First-principles data

RPBE + Boltzmann transport gives B20 RhSi (space group P213) (remark: the same calculation in r2SCAN missed its lab check) a phonon contribution to the electrical resistivity at 295 K of 70.5 micro-ohm cm, a phonon contribution to the electrical resistivity at 373 K of 84.4 micro-ohm cm and a phonon contribution to the electrical resistivity at 673 K of 120 micro-ohm cm.